1. amorphous SiO₂ with 4.1 OH/nm², reaction O-H* + Ru(EtCp)2 → O-Ru(EtCp)* + EtCpH (Ru(EtCp)2 = bis(ethylcyclopentadienyl)ruthenium) at a full inhibitor layer of acetic acid (bound by AcOH + OH* → C2H3O2* + H2O; 3.4 per nm²), 1.45 nm² surface unit cell, gas-phase pressure of 10 Pa: transition-state theory on r²SCAN+rVV10 (remark: not checked against measurements; one patch of a glass that a learned potential made; the slab has a lower form; with estimated vibrations) log10 of the site-normalised net rate (s⁻¹) at 150 °C, parallel reactions not considered -28.4, log10 of the site-normalised net rate (s⁻¹) at 250 °C, parallel reactions not considered -23.6, log10 of the site-normalised net rate (s⁻¹) at 350 °C, parallel reactions not considered -20.3